## the gas-phase oxidative addition RhCl3 + CH4 → RhH(CH3)Cl3
ωB97X-D3(BJ) results
remark: a species has a lower, rearranged form; a species is a high-lying triplet, not what would really form
Hirshfeld atomic charge q(Rh) in the product: 0.48 e

## the gas-phase oxidative addition Rh(C2H4)(acac) + HBr → RhH(C2H4)(acac)Br, acac: acetylacetonate
ωB97X-D3(BJ) results
Hirshfeld atomic charge q(Rh) in the product: 0.42 e

## gas-phase oxidative addition Rh(MeCp) + SiHCl3 → RhH(SiCl3)(MeCp)
ωB97X-D3(BJ) results
remark: an atom bridges the metal and another atom in the product
Hirshfeld atomic charge q(Rh) in the product: 0.19 e

## gas-phase oxidative addition Rh(MeCp) + CH4 → RhH(MeCp)(CH3)
ωB97X-D3(BJ) results
Hirshfeld atomic charge q(Rh) in the product: 0.31 e